Calculated properties

Calculations on the iron-tin pair (FeGa–SnGa) in wurtzite GaN (charge +1, spin 5/2, about Cs symmetry, nucleus: Ga with 4 N at 1.94 to 1.95 Å, 3.17 Å from the atom with the most spin, mean of 2 alike) with DD-PBE0 on HSE06 geometries yield a ⁶⁹Ga quadrupolar coupling constant CQ of 3.55 MHz and a spin density integrated over the atom's Voronoi cell of 0.010 electrons.